Simulation summary

At the r²SCAN level, TiMoGe4 [P2/c, no. 13] shows an electronic density of states near the Fermi level (within about 0.4 eV) of 0.439 states/eV per atom.
According to LDA, VSn4S9Se [P3m1, no. 156] has an electronic density of states near the Fermi level (within about 0.4 eV) of 0.204 states/eV per atom, a spin polarization around the Fermi energy of 66.60 % and a largest local magnetic moment (spin contribution) of 1.096 μ_B.
According to LDA, Sc3HfRu8 [R3m] has an electronic density of states near the Fermi level (within about 0.4 eV) of 0.987 states/eV per atom.
At the PBEsol level, SiNb2N3 [P-3m1, no. 164] shows an electronic density of states near the Fermi level (within about 0.4 eV) of 0.331 states/eV per atom.
At the LDA level, ZrTa6C7 [R-3m, no. 166] (P = 16 GPa) shows an electronic density of states near the Fermi level (within about 0.4 eV) of 0.286 states/eV per atom.
According to r²SCAN, MgCd3Cu2O6 [P3m1, no. 156] has an electronic density of states near the Fermi level (within about 0.4 eV) of 0.273 states/eV per atom.
At the PBEsol level, ordered Hf0.75Ti0.25W2 [R3m, no. 160] (uniaxial strain ∥ [0001]: -0.8%) shows an electronic density of states near the Fermi level (within about 0.4 eV) of 0.476 states/eV per atom, an energy difference ΔE with respect to the unstrained lattice of 1.044 meV per atom and a σ (uniaxial, tension positive) of -2.276 GPa.
At the r²SCAN level, IrPt7Si8 [Pm, no. 6] (biaxially strained by +1.5% in the (100) plane) shows an electronic density of states near the Fermi level (within about 0.4 eV) of 0.232 states/eV per atom, an energy difference ΔE with respect to the unstrained lattice of 7.268 meV per atom and an average in-plane stress (tensile positive) of 4.950 GPa.